Simulation summary

formula	symmetry	system	method	remark	result
Ta2NbAl2	-	(100)-cut slab, ≈14-Å-thick layer with the outermost Al substituted by In, indices in the ordered crystal's lattice basis	optB88-vdW	-	DOS near E_F (about ±0.2 eV) 0.578 states/eV per atom
Fe5Ge	P-3m1	(11-20) surface, 4.0 Å film	PBEsol	-	DOS near E_F (about ±0.2 eV) 1.119 states/eV per atom; spin polarisation of the electronic states near the Fermi level -46.32 %; largest atomic spin magnetic moment 2.529 Bohr magnetons
orthorhombic CaCuAl(100) surface	Pnma, orthorhombic	10.5 Å thin film	HSE06	-	DOS near E_F (about ±0.2 eV) 0.292 states/eV per atom
V3Mo3Al	P-1	(100) surface, 10.2 Å film	r²SCAN	-	DOS near E_F (about ±0.2 eV) 0.772 states/eV per atom
TiV3	P4/nmm	(100) surface, 8.9 Å film	HSE03	-	DOS near E_F (about ±0.2 eV) 0.947 states/eV per atom
monoclinic Ni3Ge4(001) surface	C2/m, monoclinic	9.3 Å thin film	HISS	-	DOS near E_F (about ±0.2 eV) 0.353 states/eV per atom
Ti4In	Immm	(010) surface, 7.8 Å film	LDA	-	DOS near E_F (about ±0.2 eV) 1.792 states/eV per atom
orthorhombic NiGe	Pnma, orthorhombic	-	rev-vdW-DF2	-	DOS near E_F (about ±0.2 eV) 0.292 states/eV per atom
CaZnGe	P63/mmc	(11-20) surface, 6.4 Å film	r²SCAN	doubtful	DOS near E_F (about ±0.2 eV) 0.432 states/eV per atom
cubic Rh2ZnGe	Fm-3m, cubic	-	optB88-vdW	-	DOS near E_F (about ±0.2 eV) 0.465 states/eV per atom; mean Fermi speed 4.119 10⁵ m/s
tetragonal TaPd(100) surface	P4/nmm, tetragonal	6.6 Å thin film	HSE06	-	DOS near E_F (about ±0.2 eV) 0.746 states/eV per atom
cubic MgRuNiGa	F-43m, cubic	-	HISS	-	DOS near E_F (about ±0.2 eV) 0.264 states/eV per atom; mean Fermi speed 8.495 10⁵ m/s
tetragonal V7Co(100) surface	I4/mmm, tetragonal	10.3 Å thin film	HSE12s	-	DOS near E_F (about ±0.2 eV) 0.709 states/eV per atom
RuIrCuAl	P4mm	(110) surface, 4.0 Å film	LDA	-	DOS near E_F (about ±0.2 eV) 1.209 states/eV per atom
tetragonal Sc8Ta(001) surface	I4/mmm, tetragonal	4.5 Å thin film	r²SCAN	-	DOS near E_F (about ±0.2 eV) 1.985 states/eV per atom
hexagonal ScZr8	P6/mmm, hexagonal	-	r2SCAN+SOC	-	DOS near E_F (about ±0.2 eV) 0.585 states/eV per atom
tetragonal ZrCoGe(100) surface	P4/nmm, tetragonal	13.3 Å thin film	PBEsol	-	DOS near E_F (about ±0.2 eV) 0.737 states/eV per atom
monoclinic PdAu2Sn4	C2/m, monoclinic	-	HSE06	-	DOS near E_F (about ±0.2 eV) 0.291 states/eV per atom
hexagonal Mg3Y3AuCu2(10-10) surface	P-62m, hexagonal	19.2 Å thin film	PBEsol	-	DOS near E_F (about ±0.2 eV) 0.897 states/eV per atom
SrCa4Au2	-	(001) film, about 8 Å thick (on the ordered crystal's own axes), with Y for the outermost Ca	PBEsol	-	DOS near E_F (about ±0.2 eV) 1.203 states/eV per atom
monoclinic ZrSnSe4	P2/m, monoclinic	freestanding sheet, layer count 2	vdW-DF-cx	-	DOS near E_F (about ±0.2 eV) 0.263 states/eV per atom
Au2Cu8Ge	C2/m	(100) surface, 12.6 Å film	r2SCAN+SOC	-	DOS near E_F (about ±0.2 eV) 0.330 states/eV per atom
orthorhombic Fe2NiTe2	Ibam, orthorhombic	-	LDA	-	DOS near E_F (about ±0.2 eV) 0.992 states/eV per atom; spin polarisation of the electronic states near the Fermi level -23.72 %; largest atomic spin magnetic moment 2.525 Bohr magnetons
tetragonal LaPdSb2(100) surface	P4/nmm, tetragonal	4.5 Å thin film	PBEsol	doubtful	DOS near E_F (about ±0.2 eV) 0.575 states/eV per atom